First-principles data

Task: estimate the r²SCAN molecular dynamics result for the recoil ejection of Si from the surface of bare Si(100), with buckled dimers (p(2×2)) (kick 25° from the outward normal at a random open azimuth to the Si atom, which has 3 Si-Si bonds to the surface and is outermost, 1.18 nm² cell at 0 K, one trajectory after a recoil of 9.555 eV).
Answer: rise of the Si (at 7.89 fs) 0.57 Å, rise of the Si (at 15.16 fs) 1.05 Å, rise of the Si (at 23.26 fs) 1.52 Å, rise of the Si (at 34 fs) 2.04 Å, rise of the Si (at 46.1 fs) 2.53 Å and rise of the Si (at 61.23 fs) 3.04 Å